First-principles data

Within DFT-HSE06, an O atom (bonded to 2 Si at 1.63 to 1.64 Å with an angle of 132°; 6.9 Å from the defect's centre; 6.0 Å into the amorphous SiO2 from the interface) at interstitial H (charge -1; 3.0 Å into the amorphous SiO2 from the interface) in a stack of amorphous HfO2 on amorphous SiO2 (remark: one small model of the interface; includes a wider rearrangement of the stack) is found to have an intrinsic-atomic-orbital (IAO) charge of O (ground state) of -0.93 e.